## Lu2 O12 W3 [R-3c, #167], interstitial Cu
r²SCAN, against HSE06's band edges results
defect's donor level, below the conduction-band bottom: 1.17 eV
defect's acceptor level, above the valence-band top: 5.39 eV
defect's deepest level, from the nearer band edge: 1.34 eV

## BaDyCuSe3 [Cmcm], interstitial H
r²SCAN+rVV10, against HSE06's band edges results
remark: 4f levels left out
defect's donor level, below the conduction-band bottom: 0.55 eV
defect's acceptor level, above the valence-band top: 1.18 eV
defect's deepest level, from the nearer band edge: 0.55 eV

## B1 Be1 Cu1 N8 Si4 Zn1 [Pmn2₁, #31], Fe substituting for B
r²SCAN, against HSE06's band edges results
defect's donor level, below the conduction-band bottom: 3.97 eV
defect's acceptor level, above the valence-band top: 2.31 eV
defect's deepest level, from the nearer band edge: 2.22 eV

## andalusite (Al₂SiO₅), interstitial Cl
r²SCAN, against HSE06's band edges results
defect's donor level, below the conduction-band bottom: 5.77 eV

## Ag2 Cd1 S4 Si1 [I-42m, #121], P substituting for S
r²SCAN, against HSE06's band edges results
defect's donor level, below the conduction-band bottom: 1.84 eV
defect's deepest level, from the nearer band edge: 0.92 eV
dopant acceptor level above the valence-band top: 1.18 eV

## Hf1 S3 Sn1 [Pnma, #62], interstitial H
r²SCAN+rVV10, against HSE06's band edges results
defect's donor level, below the conduction-band bottom: 0.39 eV
defect's acceptor level, above the valence-band top: 1.28 eV
defect's deepest level, from the nearer band edge: 0.39 eV

## A-Nd₂O₃, interstitial F
r²SCAN, against HSE06's band edges results
remark: 4f levels left out
defect's donor level, below the conduction-band bottom: 4.02 eV
defect's acceptor level, above the valence-band top: 1.24 eV
defect's deepest level, from the nearer band edge: 1.24 eV

## BaAu2SiSe4 [I222], interstitial H
r²SCAN+rVV10, against HSE06's band edges results
defect's donor level, below the conduction-band bottom: 1.28 eV
defect's acceptor level, above the valence-band top: 0.08 eV
defect's deepest level, from the nearer band edge: 0.08 eV
formation energy of interstitial H⁺ at the valence-band top: 1.53 eV

## Cr1 O4 Pb1 [I4₁/amd, #141], K substituting for Pb
r²SCAN, against HSE06's band edges results
defect's donor level, below the conduction-band bottom: 2.74 eV
defect's acceptor level, above the valence-band top: 0.25 eV
defect's deepest level, from the nearer band edge: 0.25 eV

## Br1 Cu1 Hg1 Te1 [Pmma, #51], interstitial H
r²SCAN, against HSE06's band edges results
defect's donor level, below the conduction-band bottom: 0.52 eV
defect's acceptor level, above the valence-band top: 0.81 eV
defect's deepest level, from the nearer band edge: 0.52 eV
formation energy of interstitial H⁺ at the valence-band top, from H2 gas: 0.56 eV

## O9 Sb2 Sr1 Ta2 [R32, #155], interstitial Cu
r²SCAN+rVV10, against HSE06's band edges results
remark: relaxed again into space group R-3m, with a volume 16% smaller than its try's
defect's donor level, below the conduction-band bottom: 0.96 eV
defect's acceptor level, above the valence-band top: 3.52 eV
defect's deepest level, from the nearer band edge: 1.97 eV

## C9 O17 S1 [Cm, #8], N substituting for O
r²SCAN+rVV10, against HSE06's band edges results
defect's donor level, below the conduction-band bottom: 6.07 eV
defect's acceptor level, above the valence-band top: 3.22 eV
defect's deepest level, from the nearer band edge: 3.22 eV
peak of the defect's emission: 3.01 eV
defect's classical barrier to capture: 8.33 eV

## pyrite-type CdSe₂, interstitial H
r²SCAN+rVV10, against HSE06's band edges results
defect's donor level, below the conduction-band bottom: 1.18 eV
defect's acceptor level, above the valence-band top: 0.32 eV
defect's deepest level, from the nearer band edge: 0.32 eV
formation energy of interstitial H⁺ at the valence-band top: 1.29 eV

## MgAl₂O₄ spinel, interstitial Na
a hydrogen-like model (on r²SCAN's band mass) results
remark: a hydrogen-like estimate
defect's donor level, below the conduction-band bottom: 0.09 eV
defect's deepest level, from the nearer band edge: 0.09 eV

## alpha-Cs₂MoO₄, interstitial H
r²SCAN, against HSE06's band edges results
defect's donor level, below the conduction-band bottom: 1.64 eV
defect's acceptor level, above the valence-band top: 4.54 eV
defect's deepest level, from the nearer band edge: 1.64 eV
formation energy of interstitial H⁺ at the valence-band top, from H2 gas: -2.47 eV

## Al3 Br2 Li2 Na1 Sb2 Te2 [P-4m2, #115], Te monovacancy
r²SCAN+rVV10, against HSE06's band edges results
defect's donor level, below the conduction-band bottom: 1.61 eV
defect's acceptor level, above the valence-band top: 1.42 eV
defect's deepest level, from the nearer band edge: 0.74 eV

## Bi2 Ca1 O9 Ta2 [Cmc2₁, #36], interstitial Cu
r²SCAN, against HSE06's band edges results
defect's donor level, below the conduction-band bottom: 0.51 eV
defect's acceptor level, above the valence-band top: 3.74 eV
defect's deepest level, from the nearer band edge: 1.79 eV

## Be2 Hg1 Te3 [Pmn2₁, #31], interstitial H
r²SCAN+rVV10, against HSE06's band edges results
defect's donor level, below the conduction-band bottom: 1.33 eV
defect's acceptor level, above the valence-band top: 0.27 eV
defect's deepest level, from the nearer band edge: 0.27 eV
formation energy of interstitial H⁺ at the valence-band top: 1.46 eV

## chalcopyrite BeGeAs₂, interstitial H
r²SCAN+rVV10, against HSE06's band edges results
defect's donor level, below the conduction-band bottom: 0.37 eV
defect's acceptor level, above the valence-band top: 0.91 eV
defect's deepest level, from the nearer band edge: 0.37 eV
formation energy of interstitial H⁺ at the valence-band top: 1.52 eV

## Ga2 Li1 O13 Ta3 Zr1 [P2₁, #4], interstitial H
r²SCAN, against HSE06's band edges results
defect's donor level, below the conduction-band bottom: 0.69 eV
defect's acceptor level, above the valence-band top: 4.43 eV
defect's deepest level, from the nearer band edge: 0.69 eV
formation energy of interstitial H⁺ at the valence-band top, from H2 gas: -2.91 eV

## ordered CsIn₀.₅Al₀.₅Te₂ [C2, #5], Sb substituting for Te
r²SCAN+rVV10, against HSE06's band edges results
defect's donor level, below the conduction-band bottom: 1.89 eV
defect's acceptor level, above the valence-band top: 1.21 eV
defect's deepest level, from the nearer band edge: 1.21 eV
peak energy of the acceptor's emission: 0.91 eV
defect's classical barrier to capture: 0.59 eV

## Li4Zn3S5 [R3m], P on S's site
r²SCAN, against HSE06's band edges results
defect's donor level, below the conduction-band bottom: 2.60 eV
defect's deepest level, from the nearer band edge: 1.16 eV
defect's acceptor level, above the valence-band top: 1.16 eV
defect's classical barrier to capture: 1.11 eV

## Cu1 Hf1 Hg1 Na1 O4 [P2/c, #13], Ni substituting for Cu
r²SCAN, against HSE06's band edges results
defect's donor level, below the conduction-band bottom: 2.25 eV
defect's acceptor level, above the valence-band top: 2.30 eV
defect's deepest level, from the nearer band edge: 0.87 eV
peak energy of the acceptor's emission: 1.89 eV
defect's classical barrier to capture: 2.43 eV

## monoclinic CaGa₂O₄, interstitial Ag
r²SCAN, against HSE06's band edges results
defect's donor level, below the conduction-band bottom: 0.48 eV
defect's deepest level, from the nearer band edge: 0.90 eV
defect's acceptor level, above the valence-band top: 4.40 eV

## Ca1 O5 Ti2 [Pbam, #55], Al substituting for Ti
r²SCAN, against HSE06's band edges results
defect's donor level, below the conduction-band bottom: 2.99 eV
defect's deepest level, from the nearer band edge: 1.30 eV
defect's acceptor level, above the valence-band top: 1.30 eV

## BaLuAgSe3 [Cmcm], interstitial H
r²SCAN, against HSE06's band edges results
defect's donor level, below the conduction-band bottom: 0.94 eV
defect's acceptor level, above the valence-band top: 1.16 eV
defect's deepest level, from the nearer band edge: 0.94 eV

## ordered Ga₀.₂₅Al₀.₇₅N [Pmn2₁, #31], interstitial Cu
r²SCAN, against HSE06's band edges results
defect's donor level, below the conduction-band bottom: 0.93 eV
defect's deepest level, from the nearer band edge: 0.93 eV

## Na2 O7 W2 [Cmce, #64], O monovacancy
r²SCAN, against HSE06's band edges results
defect's donor level, below the conduction-band bottom: 1.19 eV
defect's deepest level, from the nearer band edge: 1.91 eV

## Cu2 Si1 Te4 Zn1 [Pna2₁, #33], interstitial H
r²SCAN, against HSE06's band edges results
defect's donor level, below the conduction-band bottom: 1.01 eV
defect's acceptor level, above the valence-band top: 0.33 eV
defect's deepest level, from the nearer band edge: 0.33 eV
formation energy of interstitial H⁺ at the valence-band top: 1.43 eV

## Al1 I1 Te1 [Pnma, #62], Sb substituting for Te
r²SCAN+rVV10, against HSE06's band edges results
defect's donor level, below the conduction-band bottom: 2.69 eV
defect's acceptor level, above the valence-band top: 1.13 eV
defect's deepest level, from the nearer band edge: 1.13 eV

## Be2 Cu1 Hg1 In1 Te5 [C222₁, #20], interstitial H
r²SCAN, against HSE06's band edges results
defect's donor level, below the conduction-band bottom: 1.04 eV
defect's acceptor level, above the valence-band top: 0.44 eV
defect's deepest level, from the nearer band edge: 0.44 eV
formation energy of interstitial H⁺ at the valence-band top: 1.33 eV

## Dy3 Se6 Y1 [R-3, #148], Ca substituting for Dy
r²SCAN, against HSE06's band edges results
remark: 4f levels left out
defect's donor level, below the conduction-band bottom: 2.81 eV
dopant acceptor level above the valence-band top: 0.34 eV
defect's deepest level, from the nearer band edge: 0.34 eV